{"formula": "TiNiPd", "sg": "C2/m, #12", "xc": "r2SCAN", "remark": "metallic, and in good metals electrons carry most of the heat", "bulk over shear modulus": 3.12, "longitudinal sound speed [km/s]": 5.49, "transverse sound speed [km/s]": 2.60, "mean sound speed [km/s]": 2.92, "Debye temperature [K]": 364, "minimum lattice thermal conductivity [W/(m K)]": 1.0}
{"formula": "Ru7IrO16", "sg": "Immm, #71", "xc": "r2SCAN", "bulk over shear modulus": 2.45, "longitudinal sound speed [km/s]": 7.33, "transverse sound speed [km/s]": 3.77, "mean sound speed [km/s]": 4.22, "Debye temperature [K]": 574, "minimum lattice thermal conductivity [W/(m K)]": 1.7}
{"formula": "C18H8B2N4O4", "sg": "P-1, #2", "xc": "r2SCAN+rVV10", "bulk over shear modulus": 2.40, "longitudinal sound speed [km/s]": 3.59, "transverse sound speed [km/s]": 1.86, "mean sound speed [km/s]": 2.08, "Debye temperature [K]": 279, "minimum lattice thermal conductivity [W/(m K)]": 0.83}
{"formula": "LaTaIr2Al", "sg": "I-4m2, #119", "xc": "r2SCAN", "remark": "metallic, and in good metals electrons carry most of the heat", "bulk over shear modulus": 8.05, "longitudinal sound speed [km/s]": 3.87, "transverse sound speed [km/s]": 1.26, "mean sound speed [km/s]": 1.44, "Debye temperature [K]": 158, "minimum lattice thermal conductivity [W/(m K)]": 0.48}
{"formula": "platinum silicide", "sg": "R-3m, #166", "xc": "r2SCAN", "remark": "metallic, and in good metals electrons carry most of the heat", "bulk over shear modulus": 5.17, "longitudinal sound speed [km/s]": 4.35, "transverse sound speed [km/s]": 1.71, "mean sound speed [km/s]": 1.93, "Debye temperature [K]": 228, "minimum lattice thermal conductivity [W/(m K)]": 0.68}
{"formula": "LiNH2SO3", "sg": "Pca2_1, #29", "xc": "r2SCAN", "bulk over shear modulus": 1.08, "longitudinal sound speed [km/s]": 4.09, "transverse sound speed [km/s]": 2.64, "mean sound speed [km/s]": 2.90, "Debye temperature [K]": 392, "minimum lattice thermal conductivity [W/(m K)]": 1.1}
{"formula": "MnGa", "sg": "I4_1/amd, #141", "xc": "r2SCAN", "remark": "metallic, and in good metals electrons carry most of the heat", "bulk over shear modulus": 1.82, "longitudinal sound speed [km/s]": 5.09, "transverse sound speed [km/s]": 2.86, "mean sound speed [km/s]": 3.19, "Debye temperature [K]": 393, "minimum lattice thermal conductivity [W/(m K)]": 1.0}
{"formula": "AgSO3F", "sg": "P21", "xc": "r2SCAN", "bulk over shear modulus": 3.72, "longitudinal sound speed [km/s]": 3.23, "transverse sound speed [km/s]": 1.44, "mean sound speed [km/s]": 1.62, "Debye temperature [K]": 201, "minimum lattice thermal conductivity [W/(m K)]": 0.59}
{"formula": "C24H20Cd2Cl2N12O2", "sg": "P-1, #2", "xc": "r2SCAN+rVV10", "bulk over shear modulus": 1.81, "longitudinal sound speed [km/s]": 3.19, "transverse sound speed [km/s]": 1.80, "mean sound speed [km/s]": 2.00, "Debye temperature [K]": 266, "minimum lattice thermal conductivity [W/(m K)]": 0.75}
{"formula": "Sr2Pd2Zn3", "sg": "C2/m, #12", "xc": "r2SCAN", "remark": "metallic, and in good metals electrons carry most of the heat", "bulk over shear modulus": 2.39, "longitudinal sound speed [km/s]": 3.78, "transverse sound speed [km/s]": 1.96, "mean sound speed [km/s]": 2.19, "Debye temperature [K]": 233, "minimum lattice thermal conductivity [W/(m K)]": 0.55}
{"formula": "MgMnTe4", "sg": "P21/c", "xc": "r2SCAN+rVV10", "bulk over shear modulus": 1.64, "longitudinal sound speed [km/s]": 3.76, "transverse sound speed [km/s]": 2.18, "mean sound speed [km/s]": 2.42, "Debye temperature [K]": 236, "minimum lattice thermal conductivity [W/(m K)]": 0.49}
{"formula": "RbY(SeO3)2", "sg": "Pnma, #62", "xc": "r2SCAN", "bulk over shear modulus": 1.73, "longitudinal sound speed [km/s]": 3.55, "transverse sound speed [km/s]": 2.03, "mean sound speed [km/s]": 2.25, "Debye temperature [K]": 258, "minimum lattice thermal conductivity [W/(m K)]": 0.63}
{"formula": "SrNi2Ga2", "sg": "P4/nmm, #129", "xc": "r2SCAN", "remark": "metallic, and in good metals electrons carry most of the heat", "bulk over shear modulus": 3.19, "longitudinal sound speed [km/s]": 4.32, "transverse sound speed [km/s]": 2.03, "mean sound speed [km/s]": 2.29, "Debye temperature [K]": 262, "minimum lattice thermal conductivity [W/(m K)]": 0.69}
{"formula": "ErAuSn", "sg": "P6_3mc, #186", "xc": "r2SCAN", "remark": "metallic, and in good metals electrons carry most of the heat", "bulk over shear modulus": 1.87, "longitudinal sound speed [km/s]": 3.61, "transverse sound speed [km/s]": 2.02, "mean sound speed [km/s]": 2.25, "Debye temperature [K]": 235, "minimum lattice thermal conductivity [W/(m K)]": 0.53}
{"formula": "Ba3CrS5", "sg": "P6_3/mcm, #193", "xc": "r2SCAN+rVV10", "remark": "metallic, and in good metals electrons carry most of the heat", "bulk over shear modulus": 1.75, "longitudinal sound speed [km/s]": 4.29, "transverse sound speed [km/s]": 2.44, "mean sound speed [km/s]": 2.72, "Debye temperature [K]": 279, "minimum lattice thermal conductivity [W/(m K)]": 0.61}
{"formula": "ordered Ta0.75Nb0.25Fe2", "sg": "R3m, #160", "xc": "r2SCAN", "remark": "metallic, and in good metals electrons carry most of the heat", "bulk over shear modulus": 1.95, "longitudinal sound speed [km/s]": 5.42, "transverse sound speed [km/s]": 2.99, "mean sound speed [km/s]": 3.34, "Debye temperature [K]": 417, "minimum lattice thermal conductivity [W/(m K)]": 1.1}